First-principles data

Task: estimate the r2SCAN+rVV10 result for sphalerite-structure Al0.83Sc0.17N substituted with oxygen on 12.5% of the anion sites and compensating metal vacancies on 4.17% of the cation sites (stress-free, one quasi-random Al38Sc8N42O6 cell) (remark: not checked against measurements).
Answer: ΔE vs. wurtzite (B4) 68.4 meV per formula unit

Q: What does r2SCAN give for layered hexagonal GaN doped with 25 cat% B, held flat (stress-free, one quasi-random Ga36B12N48 cell) (remark: not checked against measurements)?
A: The ΔE vs. wurtzite (B4) is 326.4 meV per formula unit.

Q: What does PBEsol give for Sc-doped zinc-blende AlN (50% of cations replaced) (stress-free, one quasi-random Al24Sc24N48 cell) (remark: not checked against measurements)?
A: The ΔE vs. wurtzite (B4) is 162.6 meV per formula unit.

Task: estimate the r2SCAN+rVV10 result for rock salt ZnO with Mg on 66.7% of the cation sites (stress-free, one quasi-random Mg32Zn16O48 cell) (remark: this method missed its lab check).
Answer: ΔE vs. wurtzite (B4) -124.1 meV per formula unit

Q: What does r2SCAN give for Ga-doped zinc-blende Al0.83Sc0.17N (50% of cations replaced) (stress-free, one quasi-random Ga24Al16Sc8N48 cell) (remark: not checked against measurements)?
A: The ΔE vs. wurtzite (B4) is 47.1 meV per formula unit.

Q: What does PBEsol give for layered hexagonal GaN co-doped with 25 cat% Zn and 25 cat% Si, held flat (stress-free, one quasi-random Ga24Zn12Si12N48 cell) (remark: not checked against measurements)?
A: The ΔE vs. wurtzite (B4) is 457.8 meV per formula unit.

Q: What does PBEsol give for layered hexagonal AlN doped with 8.33 cat% In, held flat (stress-free, one quasi-random Al44In4N48 cell) (remark: not checked against measurements)?
A: The ΔE vs. wurtzite (B4) is 233.7 meV per formula unit.

Task: estimate the HSE06 on r2SCAN+rVV10 geometries result for layered hexagonal Al0.83Sc0.17N doped with 16.7 cat% La, held flat (stress-free, one quasi-random Al32Sc8La8N48 cell) (remark: not checked against measurements).
Answer: ΔE vs. wurtzite (B4) 210.9 meV per formula unit

Task: estimate the HSE06 on r2SCAN+rVV10 geometries result for layered hexagonal Al0.67Sc0.33N co-doped with 2.08 cat% Mg and 2.08 cat% Hf, held flat (stress-free, one quasi-random Al30Sc16HfMgN48 cell) (remark: not checked against measurements).
Answer: ΔE vs. wurtzite (B4) 61.1 meV per formula unit

Task: estimate the r2SCAN result for Zn/Si co-doped rocksalt GaN with 8.33% Zn and 8.33% Si on the cation sites (stress-free, one quasi-random Ga40Zn4Si4N48 cell) (remark: the same calculation in r2SCAN+rVV10 missed its lab check).
Answer: ΔE vs. wurtzite (B4) 895.8 meV per formula unit

Task: estimate the PBEsol result for layered hexagonal GaN co-doped with 12.5 cat% Ca and 12.5 cat% Si, held flat (stress-free, one quasi-random Ga36Ca6Si6N48 cell) (remark: not checked against measurements).
Answer: ΔE vs. wurtzite (B4) 379.8 meV per formula unit

Q: What does LDA give for Sc-doped rocksalt GaN with 29.2% of the cation sites substituted (stress-free, one quasi-random Ga34Sc14N48 cell) (remark: the same calculation in r2SCAN+rVV10 missed its lab check)?
A: The ΔE vs. wurtzite (B4) is 379.1 meV per formula unit.

Task: estimate the LDA result for B-doped zinc-blende AlN (16.7% of cations replaced) (stress-free, one quasi-random Al40B8N48 cell) (remark: not checked against measurements).
Answer: ΔE vs. wurtzite (B4) 38.7 meV per formula unit

Q: What does HSE06 on r2SCAN+rVV10 geometries give for zinc blende Al0.75Sc0.25N with Zn on 2.08% of the cation sites and O on 2.08% of the anion sites (stress-free, one quasi-random Al35Sc12ZnN47O cell) (remark: not checked against measurements)?
A: The ΔE vs. wurtzite (B4) is 103.3 meV per formula unit.

Task: estimate the HSE06 on r2SCAN+rVV10 geometries result for rs-GaN with 18.8% Ge and 6.25% charge-compensating vacancies on the cation sites (stress-free, one quasi-random Ga36Ge9N48 cell) (remark: the same calculation in r2SCAN+rVV10 missed its lab check).
Answer: ΔE vs. wurtzite (B4) 742.2 meV per formula unit

Task: estimate the PBEsol result for layered hexagonal AlN co-doped with 25 cat% Mg and 12.5 cat% Ta, held flat (stress-free, one quasi-random Al30Mg12Ta6N48 cell) (remark: not checked against measurements).
Answer: ΔE vs. wurtzite (B4) 26.4 meV per formula unit

Task: estimate the r2SCAN result for layered hexagonal ZnO co-doped with 4.17 cat% Li and 4.17 cat% In, held flat (stress-free, one quasi-random Zn44Li2In2O48 cell) (remark: not checked against measurements).
Answer: ΔE vs. wurtzite (B4) 98.7 meV per formula unit

Q: What does HSE06 on r2SCAN+rVV10 geometries give for layered hexagonal AlN co-doped with 8.33 cat% B and 8.33 cat% Lu, held flat (stress-free, one quasi-random Al40B4Lu4N48 cell) (remark: not checked against measurements)?
A: The ΔE vs. wurtzite (B4) is 262.3 meV per formula unit.

Task: estimate the LDA result for rock salt Al0.75Sc0.25N with compensating vacancies on 4.17% of the cation sites and compensating vacancies on 4.17% of the N sites (stress-free, one quasi-random Al34Sc12N46 cell) (remark: the same calculation in r2SCAN+rVV10 missed its lab check).
Answer: ΔE vs. wurtzite (B4) 4.0 meV per formula unit

Task: estimate the r2SCAN+rVV10 result for Mg/Hf co-doped rocksalt AlN with 16.7% Mg and 16.7% Hf on the cation sites (stress-free, one quasi-random Al32Mg8Hf8N48 cell) (remark: this method missed its lab check).
Answer: ΔE vs. wurtzite (B4) 116.0 meV per formula unit

Q: What does PBEsol give for layered hexagonal AlN doped with 12.5 cat% B, held flat (stress-free, one quasi-random Al42B6N48 cell) (remark: not checked against measurements)?
A: The ΔE vs. wurtzite (B4) is 268.9 meV per formula unit.

Q: What does r2SCAN+rVV10 give for Gd-doped zinc-blende GaN (8.33% of cations replaced) (stress-free, one quasi-random Ga44Gd4N48 cell) (remark: not checked against measurements)?
A: The ΔE vs. wurtzite (B4) is 23.8 meV per formula unit.

Task: estimate the PBEsol result for layered hexagonal AlN doped with 6.25 cat% B, held flat (stress-free, one quasi-random Al45B3N48 cell) (remark: not checked against measurements).
Answer: ΔE vs. wurtzite (B4) 235.6 meV per formula unit

Q: What does HSE06 on r2SCAN+rVV10 geometries give for Ge-doped layered hexagonal AlN with charge-compensating cation vacancies (Ge on 12.5%, vacancies on 4.17% of cation sites), layers held flat (stress-free, one quasi-random Al40Ge6N48 cell) (remark: not checked against measurements)?
A: The ΔE vs. wurtzite (B4) is 225.2 meV per formula unit.

Task: estimate the r2SCAN result for rock salt ZnO with Li on 8.33% of the cation sites and Ga on 8.33% of the cation sites (stress-free, one quasi-random Zn40Li4Ga4O48 cell) (remark: the same calculation in r2SCAN+rVV10 missed its lab check).
Answer: ΔE vs. wurtzite (B4) 138.8 meV per formula unit

Q: What does r2SCAN give for Sc-doped rocksalt GaN with 25% of the cation sites substituted (stress-free, one quasi-random Ga36Sc12N48 cell) (remark: the same calculation in r2SCAN+rVV10 missed its lab check)?
A: The ΔE vs. wurtzite (B4) is 528.8 meV per formula unit.

Q: What does HSE06 on r2SCAN+rVV10 geometries give for layered hexagonal Al0.75Sc0.25N doped with 33.3 cat% Ga, held flat (stress-free, one quasi-random Al20Ga16Sc12N48 cell) (remark: not checked against measurements)?
A: The ΔE vs. wurtzite (B4) is 205.4 meV per formula unit.

Q: What does LDA give for Zn/V co-doped zinc-blende AlN (16.7% Zn and 8.33% V, as fractions of cation sites) (stress-free, one quasi-random Al36Zn8V4N48 cell) (remark: not checked against measurements; a structure has almost no gap, so the k-mesh may be too coarse)?
A: The ΔE vs. wurtzite (B4) is 71.2 meV per formula unit.

Task: estimate the r2SCAN+rVV10 result for layered hexagonal Al0.83Sc0.17N doped with 2.08 cat% In, held flat (stress-free, one quasi-random Al39Sc8InN48 cell) (remark: not checked against measurements).
Answer: ΔE vs. wurtzite (B4) 157.7 meV per formula unit

Task: estimate the r2SCAN+rVV10 result for Sc-doped rocksalt GaN with 41.7% of the cation sites substituted (stress-free, one quasi-random Ga28Sc20N48 cell) (remark: this method missed its lab check).
Answer: ΔE vs. wurtzite (B4) 258.8 meV per formula unit

Task: estimate the r2SCAN+rVV10 result for Cd-doped zinc-blende ZnO (25% of cations replaced) (stress-free, one quasi-random Zn36Cd12O48 cell) (remark: not checked against measurements).
Answer: ΔE vs. wurtzite (B4) 22.2 meV per formula unit

Task: estimate the LDA result for zinc blende GaN with Zn on 16.7% of the cation sites and Ti on 16.7% of the cation sites (stress-free, one quasi-random Ga32Zn8Ti8N48 cell) (remark: not checked against measurements).
Answer: ΔE vs. wurtzite (B4) -3.4 meV per formula unit